DFT results

## NiFe2Cr (No. 35)
r2SCAN + spin-orbit coupling results
MAE density: 0.29 MJ/m³
MAE: 0.040 meV per magnetic atom
μ₀H_K: 0.53 T
magnetic hardness parameter √(K/(μ₀M_s²)): 0.44
theoretical maximum energy product: 351 kJ/m³

## Sr6SeS5 (No. 12), Se interstitial (Se_i)
r2SCAN+rVV10 with HSE06 band edges results
ε(2+/+) − Ev: 0.05 eV
Ec − ε(2+/+): 3.31 eV
ε(+/0) − Ev: 0.40 eV
Ec − ε(+/0): 2.96 eV
ε(0/2-) − Ev: 3.26 eV
Ec − ε(0/2-): 0.10 eV

## Sc2IrPt3Ge4 (P-4m2)
DFT (r2SCAN) results
electric field gradient Vzz at Ir: -4.54 ×10²¹ V/m²
η of the EFG at Ir: 0.00

## TaInSr2O6 (No. 14), In vacancy (V_In)
hybrid DFT (HSE06) results
ε(3+/+) − Ev: 1.18 eV

## CoFeRhO4 (P4122)
DFT (r2SCAN) results
Curie temperature (Tc): 290 K
TMF: 409 K
spin-wave stiffness: 390 meV Å²
measured: CoFeRhO4 (spinel, Fd-3m): Curie temperature = 350 K

## HfCu2Te2Se (No. 12), Te vacancy (V_Te), 4i Wyckoff site with reduced coordinates (0.42, 0, 0.63)
hybrid DFT (HSE06) results
ε(2+/0) − Ev: 0.09 eV
Ec − ε(2+/0): 0.80 eV

## Mn4GeSe8 (No. 166)
r2SCAN + spin-orbit coupling results
Ge orbital moment for magnetization along the a axis: -0.004 Bohr magnetons

## Nb3YS6 (No. 193)
r2SCAN + spin-orbit coupling results
remark: The undoped crystal's own electrons and holes change the coefficient by 10 μV/K or more up to 10¹⁸ per cm³ at 600 K and up to 10¹⁹ at 900 K, and the second set's often at heavier doping and lower temperature too. Those values hang on the gap, and on giving electrons and holes the same relaxation time. r2SCAN usually makes a gap too narrow. HSE06 gives these bands a gap of 0.85 eV
S_undoped(300 K): -38 μV/K
S_undoped(600 K): -36 μV/K
S_undoped(900 K): -29 μV/K

## MgMoO4·H2O (No. 2), H interstitial (H_i)
r2SCAN with HSE06 band edges results
ε(0/-) − Ev: 4.42 eV
Ec − ε(0/-): 1.28 eV

## FrAuGa (Cmce), 197Au Mössbauer spectrum
DFT (r2SCAN) results
electric quadrupole splitting at the gold nucleus: -5.33 mm/s
electric field gradient Vzz at Au: -50.0 ×10²¹ V/m²
η of the EFG at Au: 0.18

## AlIr2Ta2Sb (No. 122)
DFT (r2SCAN) results
magnitude of e²qQ/h at the Ir site: 326 MHz
highest pure quadrupole resonance frequency of iridium: 180 MHz

## WAl6Ca4O16 (No. 82)
DFT (r2SCAN) results
remark: signs depend on the cell's orientation
second-order nonlinear coefficient d14: 0.01 pm/V

## HfSiTe (No. 129)
r2SCAN + spin-orbit coupling results
remark: The undoped crystal's own electrons and holes change the coefficient by 10 μV/K or more up to 10²¹ per cm³ at 300 K, up to 10²¹ at 600 K and up to 10²¹ at 900 K, and the second set's often at heavier doping and lower temperature too. Those values, of which some even have their sign reversed, hang on the overlap, and on giving electrons and holes the same relaxation time. r2SCAN can close a real gap. HSE06 gives these bands no gap
intrinsic Seebeck coefficient along the a axis at 300 K: -1 μV/K
intrinsic Seebeck coefficient along the a axis at 600 K: -3 μV/K

## IrZr2Ge2 (No. 127)
DFT (r2SCAN) results
electric field gradient Vzz at Ir: -13.9 ×10²¹ V/m²
η of the EFG at Ir: 0.00

## CuNaO2 (No. 12), hole transport
HSE06 + spin-orbit coupling results
absolute Seebeck coefficient S(T = 300 K) at doping level N = 1e+18 cm⁻³: 692 μV/K
absolute Seebeck coefficient S(T = 300 K) at doping level N = 1e+19 cm⁻³: 494 μV/K
absolute Seebeck coefficient S(T = 300 K) at doping level N = 1e+20 cm⁻³: 301 μV/K
absolute Seebeck coefficient S(T = 300 K) at doping level N = 1e+21 cm⁻³: 154 μV/K

## TiAg2BaO4 (No. 23)
DFT (r2SCAN) results
r.m.s. amplitude of vibration of silver parallel to the a axis at 298 K: 0.107 Å
rms displacement u_rms of Ag along [010] at T = 298 K: 0.108 Å
298 K rms displacement ⟨u_c²⟩^(1/2) of silver atoms: 0.167 Å
r.m.s. amplitude of vibration of barium parallel to the a axis at 298 K: 0.129 Å
rms displacement u_rms of Ba along [010] at T = 298 K: 0.110 Å
298 K rms displacement ⟨u_c²⟩^(1/2) of barium atoms: 0.091 Å